First-principles data

Ti<sub>3</sub>In<sub>2</sub>Se<sub>6</sub> in C2/m was studied in DFT (PBEsol), where its Debye temperature derived from elastic moduli equals 258.0 K.

The point defect Pd<sub>Si</sub><sup>×</sup> in Pd<sub>4</sub>Ni<sub>2</sub>Ge<sub>2</sub>Si in Amm2 (36-atom cell, from the pure elements) was studied in r2SCAN+rVV10, where its ΔE<sub>f</sub> equals 4.0 eV.

Within DFT (PBEsol), Li2ZnCdAs2 in P-4m2 is found to have a K<sub>0</sub> of 56 GPa.

Within PET-MAD-S 1.6 (machine-learned potential), the (10-10) surface of kotulskite (palladium monotelluride) (10.8 Å film) is found to have a γ<sub>surf</sub> of 0.4 J/m^2.

The point defect V<sub>Zn</sub><sup>×</sup> (site 5 of 8) in ordered ZnS<sub>0.375</sub>Te<sub>0.625</sub> in Pm (32-atom cell, from the pure elements) was studied in OFR2 (remark: doubtful: it includes the strain energy of another functional's geometry), where its ΔE<sub>f</sub> equals 2.3 eV.

Within HSE06 hybrid DFT, the point defect V<sub>Ni</sub><sup>×</sup> in NiCu<sub>2</sub> in P-3m1 (27-atom cell) is found to have a DOS near E<sub>F</sub> (about ±0.4 eV) of 0.247 states/eV per atom, a spin polarisation of the electronic states near the Fermi level of -28.45 % and a highest spin moment of any atom of 0.825 μB.

Within HSE06 hybrid DFT, a Na(Ba) center in RuLaBa₂O₆ in P1̄ (1 in 6) (remark: not the ground state) is found to have a calculated HOMO-LUMO gap of 0.683 eV, a total spin moment m<sub>s</sub> of the cell of 8 μB and a highest spin moment of any atom of 2.176 μB.

LuInSe<sub>2</sub> in Cm was studied in PET-OMAD-S (machine-learned potential), where its average volume per atom equals 26 Å³/atom.

Within PBEsol+DMFT, NbPtS<sub>3</sub>Te in Pm is found to have a highest long-lived on-site d-electron moment in the paramagnetic (PM) phase of 0.142 μB, a largest equal-time local magnetic moment of any d shell of 1.692 μB and a ratio of the quasiparticle effective mass to the band mass of 1.064.

VRu<sub>3</sub> in Cmcm was studied in r2SCAN meta-GGA, where its average volume per atom equals 13 Å³/atom.

The point defect V<sub>Ir</sub><sup>×</sup> (next to 3 Fe, 3 Ir and 6 Rh) in Fe<sub>2</sub>Ir<sub>5</sub>Rh<sub>5</sub> in P-1 (36-atom cell) was studied in DFT (PBEsol) (remark: not the ground state), where its DOS near E<sub>F</sub> (about ±0.4 eV) equals 1.148 states/eV per atom, its spin polarisation of the electronic states near the Fermi level equals 3.94 %, its total spin moment m<sub>s</sub> of the cell equals 14.6 μB and its highest spin moment of any atom equals 2.652 μB.

The (11-20) surface of YScSe2 in R3m (7.6 Å film) was studied in r2SCAN meta-GGA, where its work function φ equals 3.2 eV.